bixbyite In2O3(111) ALD starting surface with 3.4 bridging hydroxyls (OH) per nm², reaction O-H* + ZrCp(NMe2)3 → O-Zr(C5H5)(NMe2)2* + HNMe2 (first ligand exchange), 1.78 nm² slab cell; HSE06-D3(BJ)//r²SCAN+rVV10 (remark: r2SCAN+rVV10 missed its lab check on barriers; a barrierless path may exist; the path ends above the lowest product, and the step's own rise may be far lower); E_a,overall incl. desorption (largest energy increase from any state to a later one): 0.87 eV
bare (11-20) face of 4H-SiC, surface Si atom (bonded to 3 C, and to N of the adsorbate; 0.1 Å below the adsorbate-free surface's top heavy atom) beside intact adsorbed aniline, 0.93 nm⁻² coverage; r²SCAN ΔSCF on r²SCAN+rVV10 geometries; BE(Si 2p3/2) relative to E_vac of the surface prior to adsorption (single-line experimental calibration): 105.52 eV; Si 2p3/2 binding energy shift relative to the substrate peak: -0.01 eV; initial-state component of the Si 2p3/2 binding energy shift with respect to the substrate line: -0.20 eV; ΔBE_final(Si 2p3/2) vs. substrate peak: 0.19 eV
non-crystalline In-Ga oxide of metal composition In:Ga = 2:1, O atom (bonded to 3 In and 1 Ga at 1.99 to 2.21 Å), quenched, defect-free, sample ID 4; r2SCAN (remark: such values missed their lab check; a learned potential made the glass); ¹⁷O quadrupole coupling C_Q (eQV_zz/h): 1.61 MHz; electric field gradient asymmetry parameter: 0.49
reaction Mo((CH3)3CN)2Cl2* + Zn* → Mo((CH3)3CN)2Cl* + ZnCl* on Mo(110) precovered with 14.3 Zn per nm², simulation cell of 1.75 nm² in the surface plane; rev-vdW-DF2 (remark: this method missed its lab check on clean surfaces' barriers; the clean surface was searched harder than the layer); ΔE_TS relative to the clean surface (gas-phase reference for both): 4.18 eV
hydrogen interstitial (H_i) in amorphous SnO2, site-averaged, E_F at the CBM, relative to ½H2; r2SCAN (remark: a learned potential made the glass; not checked against measurements; some of its traps are shallow in r2SCAN, and may ionise in a larger cell); formation energy at charge -1: 0.37 eV
non-crystalline In-Ga oxide of metal composition In:Ga = 3:1, O atom (neighbours Ga at 1.85 Å (which has 4 O), Ga at 1.94 Å (5 O), In at 2.09 Å (5 O); 2.83 Å from the defect) at an O vacancy holding one H (charge +1; as H on metal; the missing O was bonded to 3 In; nearest metals In at 2.2 Å, In at 2.5 Å, In at 2.6 Å, In at 2.8 Å and Ga at 3.0 Å); LAK ΔSCF on r²SCAN geometries (remark: not checked against measurements; a learned potential made the glass; without the cell's charged background, about 0.2 eV higher per unit of positive charge); O 1s core-level binding energy shift relative to the O average in the defect-free film: 0.56 eV
Ta (P42/mnm, no. 136), vacancy-trapped sulfur, most stable of the inequivalent Ta sites, vacancies equilibrated, in 1 bar of S2, assuming no compound precipitates; PBEsol on rescaled r²SCAN geometries (remark: not checked against measurements; beyond the dilute limit, so only a formal value); log10 of the equilibrium concentration of dissolved S in atoms per host atom at 100 °C: 15.9; log10 of the equilibrium concentration of dissolved S in atoms per host atom at 400 °C: 6.4; log10 of the equilibrium concentration of dissolved S in atoms per host atom at 800 °C: 2.1
gas-phase dissociation VCl3(OSiMe3)⁻ → VCl3 + OSiMe3⁻; ωB97M-V//ωB97X-D3(BJ) (remark: not checked against measurements); D(0 K): 4.57 eV
bare RuO2(110), ordered monolayer of the thiol C12H26S (R-SH → RS* + H*, R = dodecyl, H* on a surface anion), 3.4 molecules per nm², 2 per cell; optB88-vdW on rev-vdW-DF2 geometries (remark: this kind of calculation missed its lab check; r2SCAN+rVV10's magnetism here may be an artefact; such changes were mostly too negative; noisy by about 0.05 eV; without spin, though the layer may be magnetic); work function shift relative to the uncoated surface: -0.88 eV
the transition state of the gas-phase ligand exchange SiHCl3 + SiF4 → SiCl3F + SiHF3, singlet path; ωB97X-D3(BJ); absolute frequency of the imaginary mode: 134 cm^-1; silicon–silicon distance for the additional bond joining the two reactants: 2.75 angstrom; Mayer bond order of the additional Si–Si bond between the two reactants: 0.23; overall charge on the first reactant's atoms by Hirshfeld (stockholder) partitioning: 0.08 e
the sublimation Ga2(C2H6NO)2(Et)4(s) → Ga2(C2H6NO)2(Et)4(g) (C2H6NO has SMILES NCC[O-]), molecular crystal, space group P21/c, 2 formula units per primitive cell, hypothetical packing copied from the Al analogue; PBE0-D4//rev-vdW-DF2 (remark: the same calculation in rev-vdW-DF2 missed its lab check on differences between like compounds; the molecule's bonding changes as it leaves the crystal); sublimation energy excluding zero-point and thermal contributions: 116.3 kJ/mol; molar enthalpy of sublimation at T = 298 K: 112.1 kJ/mol; D4 contribution to ΔE_sub (static): 115.3 kJ/mol
Ge(SiH3)(OH)2–SiH3 + H2O (aqueous Ge–Si cleavage, SiGe cluster model), associative pathway in pure water, 4 extra explicit H2O; ωB97M-V/C-PCM//B3LYP-D4 (remark: this method missed its lab check; ωB97M-V's barriers for Ge and SiGe are far above those from measured etch rates); Gibbs energy of activation at 25 °C taken as the largest increase from the reactants or any preceding minimum: 162.9 kJ/mol; log10 of the Eyring rate constant per bond (s⁻¹) in pure water at 25 °C: -15.8